First-principles data

* Li4MgNi3O8 in P2/c: r2SCAN+U E_form -1.7 eV/atom
* LiPuVF6 (lithium plutonium vanadium fluoride) in P-31c: r2SCAN+U E_form -3.5 eV/atom
* C18H12N6NiS4 in P-1: r2SCAN+rVV10 E_form 0.1 eV/atom
* BaSrBiInO6 in F-43m: DFT (r2SCAN) E_form -2.1 eV/atom
* intermetallic CaMgZn4 in F-43m: DFT (r2SCAN) E_form -0.2 eV/atom
* C9H11NO6S in P-1: r2SCAN+rVV10 E_form -0.5 eV/atom
* intermetallic Sc2ZrIr9 in P4/mmm: DFT (r2SCAN) E_form -0.7 eV/atom
* C30H30N6O4 in P-1: r2SCAN+rVV10 E_form -0.1 eV/atom
* ScPd5Te (scandium palladium telluride) in P4/mmm: DFT (r2SCAN) E_form -0.6 eV/atom
* intermetallic ScMgInSn in Pmmm: DFT (r2SCAN) E_form -0.4 eV/atom
* CuScSnTeSe2 in Cmcm: DFT (r2SCAN) E_form -0.9 eV/atom
* TaSnSb (tantalum tin antimonide) in Fddd: DFT (r2SCAN) E_form -0.1 eV/atom